Calculated properties

single Re atom on freestanding pristine monolayer 1T-ZrS2 by RPBE on r2SCAN+rVV10 geometries (remark: not checked against measurements) -> out-of-plane migration barrier through the layer, starting at the deepest site 1.61 eV
isolated N atom on free-standing 1L h-BN with a hexagonal six-atom pore whose 6 rim atoms are each bonded to one H by HSE06-D3(BJ) on r2SCAN+rVV10 geometries (remark: r2SCAN+rVV10 missed the one such barrier measured; the atom probably desorbs more easily than it passes; assumes that the spin changes freely; changing places with one of the sheet's atoms may be far easier; a lower state that displaces an atom of the sheet isn't counted; partly strain, at r2SCAN+rVV10's lattice constant) -> crossing barrier through the membrane from the deepest minimum 1.46 eV
isolated Pd atom on substrate-free 1H-MoSe2 single layer with two side-by-side through-thickness Se divacancies by r2SCAN+rVV10 (remark: not checked against measurements; leaving the opening costs more) -> out-of-plane migration barrier through the layer, starting at the deepest site 0.29 eV
isolated Na atom on substrate-free 1H-TaS2 single layer with a through-thickness S divacancy, one S atom missing from each face at the same lateral site by RPBE on rev-vdW-DF2 geometries (remark: not checked against measurements) -> out-of-plane migration barrier through the layer, starting at the deepest site 3.26 eV
one vanadium atom on an unsupported 1T-TiS2 monolayer with two sulfur vacancies, one on each side, at the closest possible distance by rev-vdW-DF2 on r2SCAN+rVV10 geometries (remark: not checked against measurements; the empty opening is metastable; assumes that the spin changes freely; a lower state that displaces an atom of the sheet isn't counted) -> out-of-plane migration barrier through the layer, starting at the deepest site 1.29 eV